Calculated properties

[B3LYP-D4/C-PCM with 12 explicit outer waters] water-solvated [Zn(C₂O₄)(H₂O)₄] complex, octahedral, singlet, ligand bound by 2 carboxyl O; ligand, in any protonation state: oxalate: mean Zn–O_carboxyl distance = 2.110 Å, mean Zn–O(aqua) distance = 2.141 Å, H-bond count with outer waters (solute as donor) = 7, hydrogen-bond number N_HB (donor: outer waters, acceptor: solute) = 6
[B3LYP-D4/C-PCM with 12 explicit outer waters] aqueous [Zn(C2H3O2)2(H2O)4], octahedral, singlet, ligand bound by 2 carboxyl O; ligand, in any protonation state: acetate: mean Zn–O_carboxyl distance = 2.135 Å, mean Zn–O(aqua) distance = 2.141 Å, H-bond count with outer waters (solute as donor) = 5, hydrogen-bond number N_HB (donor: outer waters, acceptor: solute) = 7
[B3LYP-D4/C-PCM with 12 explicit outer waters] [Zn(C₇H₅O₂)(H₂O)₅]⁺(aq), octahedral, singlet, ligand bound by 1 carboxyl O; ligand, in any protonation state: benzoate: mean Zn–O_carboxyl distance = 2.100 Å, mean Zn–O(aqua) distance = 2.147 Å, H-bond count with outer waters (solute as donor) = 9, hydrogen-bond number N_HB (donor: outer waters, acceptor: solute) = 4
[B3LYP-D4/C-PCM with 12 explicit outer waters] aqueous [Zn(C6H5O7)(H2O)3]⁻, octahedral, singlet, ligand bound by 1 alcohol OH and 2 carboxyl O, protonated at coordinated alcohol O; ligand, in any protonation state: citrate: mean Zn–O_carboxyl distance = 2.098 Å, mean bond length from Zn to the ligand's alcohol OH = 2.179 Å, mean Zn–O(aqua) distance = 2.123 Å, H-bond count with outer waters (solute as donor) = 6, hydrogen-bond number N_HB (donor: outer waters, acceptor: solute) = 8
[B3LYP-D4/C-PCM with 12 explicit outer waters] water-solvated [Zn(C₄H₅NO₄)(H₂O)₃] complex, octahedral, singlet, ligand bound by 1 amine N and 2 carboxyl O; ligand, in any protonation state: iminodiacetate: mean Zn–O_carboxyl distance = 2.112 Å, mean Zn–N_amine distance = 2.194 Å, mean Zn–O(aqua) distance = 2.129 Å, H-bond count with outer waters (solute as donor) = 6, hydrogen-bond number N_HB (donor: outer waters, acceptor: solute) = 5